Relaxed structures from a DFT study of interstitial H near the interface of HfSiO4 on Si(001)

They can include metastable forms and reference structures, such as a clean host or a free molecule. Learned potentials proposed many of the starting structures, and made any amorphous part.

A periodic cell (H9Hf38O176Si246, charge -1), relaxed in HSE06:
469
Lattice="10.8885 10.8885 0 -10.8885 10.8885 0 -1.2979 0.0441 32.6726" pbc="T T T"
O 1.245 3.977 0.126
O 3.608 6.826 0.115
Si -5.429 10.231 0.082
O 1.206 14.859 0.106
O 3.593 17.691 0.138
O -1.649 12.344 0.202
O 9.257 12.346 0.175
Si 4.856 16.69 0.435
Si 0.265 5.243 0.492
Si 4.829 5.774 0.483
Si 5.632 10.26 0.465
Si 0.237 16.139 0.479
Si -3.504 8.818 0.553
Si 8.112 13.416 0.645
Si 2.556 7.932 0.745
Si 7.434 8.679 0.663
Si 10.339 11.245 0.72
Si -0.545 11.263 0.729
Si -2.831 13.366 0.727
Si 2.581 18.85 0.723
Si 2.318 2.918 0.799
Si 2.29 13.811 0.766
Si -1.56 4.217 1.741
Si -4.414 6.982 1.734
Si -1.568 15.083 1.74
Si 6.462 6.892 1.82
Si -7.01 9.637 1.772
Si 6.491 12.153 1.776
Si 3.848 9.546 1.869
Si -1.749 9.644 1.917
Si 9.183 9.6 1.929
Si -4.415 12.101 1.911
Si 3.872 15.072 1.906
Si 1.05 1.436 2.049
Si 3.882 4.164 1.973
Si 1.104 6.757 2.091
Si 1.054 12.336 2.058
Si 1.115 17.656 2.051
Si -2.997 5.571 3.062
Si -2.976 16.409 3.117
Si -0.347 8.227 3.219
Si -5.735 8.259 3.226
Si -8.378 10.931 3.22
Si 2.479 10.916 3.24
Si -5.613 13.627 3.231
Si 5.205 13.605 3.16
Si -0.306 19.097 3.24
Si -0.302 2.877 3.29
Si 5.133 8.175 3.299
Si 7.854 10.951 3.306
Si -0.289 13.779 3.305
Si 2.52 5.461 3.411
Si -2.979 11.011 3.377
Si 2.533 16.37 3.376
Si -4.309 4.143 4.475
Si -1.689 6.859 4.567
Si -4.357 9.586 4.628
Si 1.084 9.561 4.574
Si 6.504 9.562 4.636
Si -7.053 12.324 4.587
Si 3.822 12.304 4.583
Si 9.234 12.353 4.609
Si -4.301 15.047 4.557
Si -1.675 17.746 4.578
Si 1.115 20.461 4.56
Si 1.089 4.129 4.694
Si -7.029 6.907 4.651
Si 3.833 6.861 4.723
Si -1.594 12.365 4.668
Si 1.113 15.039 4.68
Si -0.253 0.069 5.913
Si -3.003 2.821 5.946
Si -5.656 5.487 5.917
Si 2.459 2.74 5.991
Si -0.306 5.524 5.958
Si 5.238 5.485 5.983
Si -8.44 8.238 5.976
Si -3.014 8.205 5.972
Si 2.427 8.237 5.993
Si 7.881 8.203 5.976
Si -5.728 10.949 5.967
Si 5.154 10.946 5.971
Si -0.227 10.96 5.96
Si 2.464 13.637 5.984
Si -2.981 13.705 5.984
Si -0.29 16.413 5.966
Si 1.087 1.389 7.338
Si -1.639 4.151 7.332
Si -4.342 6.831 7.343
Si 1.061 6.868 7.32
Si -7.083 9.596 7.341
Si -1.618 9.585 7.283
Si 3.797 9.595 7.35
Si 9.272 9.59 7.276
Si -4.353 12.316 7.304
Si 6.532 12.323 7.293
Si -7.053 15.017 7.306
Si 3.846 15.03 7.281
Si 1.078 17.764 7.311
Si 6.548 6.85 7.372
Si 1.117 12.282 7.36
Si -1.623 15.045 7.35
Si 2.452 5.497 8.639
Si -2.991 10.934 8.64
Si 7.898 10.942 8.632
Si 2.461 16.388 8.631
Si -0.277 2.77 8.681
Si -2.987 5.488 8.72
Si -5.723 8.207 8.685
Si -0.281 8.233 8.671
Si 5.164 8.22 8.701
Si -8.445 10.934 8.716
Si 2.459 10.94 8.738
Si -5.703 13.666 8.671
Si -0.263 13.66 8.692
Si 5.186 13.677 8.66
Si -2.978 16.383 8.73
Si -0.273 19.125 8.662
Si -1.661 1.401 10.02
Si 1.115 4.139 10.013
Si -7.102 6.844 10.034
Si 3.783 6.846 10.037
Si -1.623 6.878 10.041
Si -4.333 9.574 10.023
Si 6.557 9.588 10.028
Si -7.053 12.315 10.027
Si -1.657 12.287 10.021
Si 3.85 12.325 10.034
Si 1.127 15.032 10.015
Si -1.615 17.775 10.043
Si -4.364 4.12 10.063
Si -9.811 9.555 10.055
Si 1.078 9.554 10.057
Si -4.363 15.009 10.063
Si -3.028 2.724 11.416
Si -5.738 5.495 11.401
Si -0.244 5.51 11.361
Si -8.454 8.19 11.424
Si -2.992 8.213 11.414
Si 2.434 8.191 11.428
Si -11.197 10.919 11.37
Si -5.694 10.946 11.372
Si -0.307 10.919 11.372
Si 5.203 10.957 11.383
Si -3.026 13.613 11.412
Si -8.388 13.692 11.376
Si 2.509 13.696 11.381
Si -5.739 16.384 11.399
Si -0.237 16.403 11.36
Si -2.99 19.108 11.413
Si -9.776 12.289 12.619
Si 1.117 12.29 12.618
Si -1.627 15.03 12.645
Si -1.63 4.139 12.651
Si -7.044 9.579 12.705
Si 3.847 9.582 12.706
Si -4.383 17.744 12.748
Si 1.08 6.823 12.81
Si -4.383 6.853 12.753
Si -1.649 9.579 12.789
Si -4.392 12.263 12.83
Si 6.502 12.267 12.844
Si -7.049 15.03 12.814
Si 3.844 15.032 12.82
Si 1.083 17.713 12.812
Si -1.648 20.471 12.792
Si -0.224 2.775 13.916
Si -0.22 13.666 13.91
Si -3.026 5.421 14.029
Si -8.436 10.949 13.989
Si 2.455 10.951 13.992
Si -3.026 16.31 14.023
Si -0.312 8.19 14.147
Si -5.709 8.265 14.128
Si 5.179 8.264 14.127
Si -0.313 19.079 14.148
Si 2.477 5.491 14.19
Si -3.038 10.879 14.197
Si 7.855 10.879 14.206
Si -5.729 13.65 14.226
Si 5.162 13.653 14.235
Si 2.478 16.381 14.193
Si -1.569 1.465 15.277
Si -1.569 12.352 15.263
Si 1.066 4.051 15.401
Si -1.79 6.841 15.415
Si -9.727 9.577 15.375
Si 1.162 9.575 15.375
Si 1.067 14.94 15.4
Si -1.795 17.729 15.412
Si -7.019 6.889 15.527
Si 3.867 6.888 15.526
Si -7.213 12.287 15.492
Si 3.678 12.287 15.496
Si -4.271 14.975 15.55
Si -4.27 4.09 15.559
Si -4.358 9.505 15.675
Si 6.531 9.501 15.676
Si -0.494 5.311 16.562
Si -11.01 11.094 16.571
Si -0.126 11.094 16.563
Si -0.499 16.198 16.555
Si -5.253 5.892 16.689
Si -5.255 16.774 16.685
Si -2.521 2.977 16.787
Si -8.146 8.537 16.802
Si 2.743 8.537 16.806
Si -5.992 10.8 16.814
Si 4.899 10.795 16.815
Si -2.521 13.861 16.776
Si -3.551 7.555 16.874
Si -8.875 13.34 16.872
Si 2.012 13.339 16.871
Si -3.556 18.439 16.877
O -1.516 4.21 17.225
O -1.519 15.095 17.218
O -9.981 12.164 17.334
O 0.901 12.165 17.327
O 3.847 9.65 17.509
O -7.044 9.652 17.512
H -0.902 10.349 17.584
H -0.894 21.233 17.591
O 0.316 6.186 17.659
O 0.306 17.08 17.652
O -2.682 2.066 18.098
H -5.637 5.532 18.076
O -5.542 11.71 18.106
O 5.354 11.697 18.111
O -2.678 12.941 18.082
H -5.641 16.409 18.07
O -8.805 8.202 18.262
O 2.083 8.207 18.267
O -8.527 13.864 18.36
O 2.358 13.858 18.361
O -3.248 7.537 18.486
O -3.257 18.422 18.49
Hf 0.592 7.162 19.295
Hf 0.577 18.055 19.288
O -7.741 11.532 19.618
O 3.149 11.526 19.618
Si -6.111 11.885 19.604
Si 4.779 11.88 19.605
O -0.968 8.55 19.76
O -11.229 11.329 19.824
O -0.327 11.328 19.821
O -0.983 19.439 19.767
Hf -7.698 9.411 19.868
Hf 3.197 9.41 19.887
Hf -2.064 12.601 19.941
Hf -2.067 1.719 19.955
O -1.068 5.877 20.006
Hf -9.368 12.991 19.982
Hf 1.515 12.984 19.98
O -1.083 16.765 19.996
O -6.755 7.724 20.093
O 4.153 7.726 20.073
O -0.127 14.135 20.139
O -0.121 3.25 20.151
O -5.807 13.328 20.235
O 5.081 13.327 20.225
O 4.327 15.924 20.244
O 1.955 6.248 20.303
O -9.628 9.216 20.303
O 1.27 9.213 20.32
O -3.396 11.271 20.29
O 7.489 11.276 20.304
O -6.546 15.93 20.261
O 1.936 17.127 20.289
Hf -2.642 7.28 20.353
O -2.573 14.517 20.421
Hf -2.657 18.166 20.361
O -2.562 3.637 20.451
Si -0.23 9.835 20.492
O -5.696 10.527 20.456
O 5.19 10.528 20.472
Si -0.239 20.724 20.492
Si -1.173 4.384 20.721
Si 3.519 6.369 20.726
Si -1.187 15.266 20.7
Si 3.497 17.242 20.72
Si -6.647 14.504 21.016
Si 4.237 14.5 21.005
O -8.188 14.062 21.089
O 2.698 14.055 21.087
O -3.286 8.979 21.256
O 7.585 8.976 21.267
Si -4.273 10.347 21.425
Si 6.612 10.351 21.441
O -3.831 6.216 21.647
O -3.846 17.105 21.666
O -9.513 11.833 21.874
O 1.375 11.828 21.879
O -7.734 9.754 22.031
O -0.624 9.895 22.05
O -1.571 1.642 22.103
O 3.157 9.751 22.053
O -1.578 12.532 22.096
O -0.62 20.779 22.054
O -0.928 4.726 22.293
O -7.302 6.545 22.299
O 3.613 6.586 22.302
O -1.598 7.35 22.343
O -0.962 15.599 22.275
O -1.608 18.232 22.34
O -5.997 14.756 22.511
O 4.899 14.751 22.495
O -5.153 9.224 22.571
O 5.728 9.23 22.605
O -3.984 11.437 22.643
Si -8.239 11.172 22.701
Si 2.648 11.173 22.711
O 6.908 11.437 22.657
O -7.08 12.23 22.926
O 3.809 12.232 22.924
Si -2.885 12.539 23.114
Si 8.011 12.538 23.123
Si -1.234 6.027 23.218
Hf -3.547 7.99 23.179
Si -1.245 16.9 23.202
Hf -3.552 18.878 23.193
Hf -4.34 5.022 23.319
Hf -6.765 8.176 23.283
Hf 4.121 8.187 23.338
Hf -11.087 11.268 23.308
Hf -0.202 11.269 23.307
Hf -4.348 15.912 23.346
O -3.558 3.088 23.367
O -3.571 13.976 23.366
O -5.161 6.944 23.859
O 5.727 6.95 23.899
O -2.647 5.887 24.044
O -8.798 7.948 24.029
O 2.085 7.958 24.051
O -9.066 10.872 24.075
O 1.823 10.883 24.089
O -2.644 16.77 24.051
O 0.048 17.025 24.132
O 0.032 6.174 24.183
Hf -6.331 13.548 24.212
Hf 4.554 13.556 24.205
O -1.999 11.872 24.344
O 8.899 11.865 24.347
O -3.053 9.117 24.652
O 7.847 9.115 24.66
Si 1.323 6.798 24.906
O -0.263 10.017 24.94
Si 1.317 17.669 24.87
O -0.253 20.905 24.95
O -5.251 12.16 25.036
O 5.632 12.164 25.027
O -6.895 9.226 25.078
O -5.272 4.357 25.156
O 3.951 9.216 25.171
O -5.275 15.233 25.186
O 2.406 16.526 25.242
O 2.396 5.633 25.265
O -7.896 13.983 25.331
O 2.986 13.986 25.318
Hf -9.176 9.392 25.688
Hf 1.716 9.425 25.729
Hf -2.052 10.305 25.797
Hf 8.849 10.301 25.81
O 0.873 18.549 26.147
Si 2.501 4.344 26.238
O 0.927 7.675 26.204
Si 2.499 15.241 26.22
Si -6.371 9.203 26.61
Si -5.037 11.924 26.597
Si 5.899 11.959 26.584
Si 4.491 9.251 26.703
O -3.506 11.494 26.939
O 7.452 11.59 26.899
O 1.046 15.111 26.943
O -1.037 1.124 26.962
O 1.053 4.194 26.968
O -5.224 8.113 26.952
O -1.121 12.042 26.98
O 5.551 8.087 27.067
O -5.918 10.676 27.077
O 5.106 10.674 27.104
Hf -5.185 4.387 27.212
O -9.656 10.594 27.21
O 1.138 10.63 27.194
Hf -5.211 15.249 27.247
O -5.314 13.317 27.33
O 5.586 13.348 27.305
O -7.765 8.932 27.376
O -1.895 9.161 27.403
O 3.569 15.447 27.447
O -1.963 20.049 27.425
O 3.109 9.137 27.515
O -7.325 15.44 27.472
O -3.258 4.652 27.727
Si -10.672 11.596 27.84
Si 0.153 11.642 27.838
O -3.299 15.537 27.766
O 1.085 12.87 28.421
Si -5.081 7.598 28.513
O -9.764 12.824 28.461
O -5.699 6.094 28.565
Si 5.724 7.598 28.627
Hf -2.534 11.932 28.703
Hf 8.405 11.964 28.678
O -5.739 16.967 28.673
Hf 0.599 4.023 28.817
Hf 0.565 14.95 28.79
O -1.325 3.158 28.899
O -3.505 7.63 28.912
Si -2.419 8.845 28.888
O -1.349 14.047 28.911
Si -2.491 19.768 28.922
Si -2.242 4.554 28.981
Si -2.278 15.425 29.014
O -3.586 18.561 28.986
O -0.917 5.552 29.069
O 3.498 11.703 29.062
O -0.967 16.446 29.06
O -11.499 11.114 29.18
O -0.631 11.157 29.202
O -7.445 11.557 29.209
O -5.993 8.522 29.43
Hf -7.677 9.551 29.533
O -3.07 10.201 29.47
O 7.773 10.268 29.454
O 4.821 8.506 29.587
Si 2.275 12.549 29.585
O -5.645 14.64 29.593
O 5.248 14.687 29.554
O 1.585 16.564 29.631
O 1.607 5.649 29.677
O -9.501 8.694 29.711
Hf 3.309 9.763 29.705
Si -8.629 12.492 29.69
Hf 3.655 15.894 29.698
Hf 3.666 4.971 29.763
O -1.108 8.461 29.828
O -3.737 12.908 29.835
O 7.171 12.955 29.775
O 1.58 8.754 29.937
O -8.481 14.117 29.935
O 2.388 14.161 29.89
O -1.22 19.359 29.884
O -3.166 4.534 30.319
Si -4.339 3.386 30.43
Hf 0.172 6.982 30.412
O -3.187 15.383 30.361
Hf 0.109 17.888 30.36
Si -4.356 14.23 30.496
O 1.554 11.513 30.613
O -9.436 11.57 30.745
Hf -10.748 10.058 30.785
Hf 0.147 10.073 30.77
O -7.462 9.491 31.476
O 3.956 5.361 31.636
O 3.849 10.258 31.586
O 3.951 16.285 31.573
O -0.946 6.092 31.746
O -0.98 16.988 31.736
H -4.222 8.368 31.944
H 6.572 8.329 31.969
O -4.795 14.042 32.025
O 6.124 14.078 31.965
O 0.453 19.28 32.017
O 0.405 8.408 32.072
O -1.059 10.792 32.085
H -6.54 11.594 32.087
O -1.122 21.615 32.073
H 1.675 13.155 32.33
H -9.153 13.174 32.376
